DFT results

At the r²SCAN+rVV10 level, a surface Mo atom (bonded to H and 10 Mo, and to P of the adsorbate; level with the adsorbate-free surface's top heavy atom; one of 3 alike) beside reacted PH3 (split into P (on Mo) and 3 × H (on Mo)) on Mo(110) (clean surface) (coverage = 0.89/nm2) (remark: other products may be lower) shows a bond distance R(Mo–H) of 2.01 Å, a min. Mo-Mo bond distance of 2.68 Å, a maximum Mo–Mo bond length of 3.29 Å and a Mo–P(ads) bond length of 2.37 Å.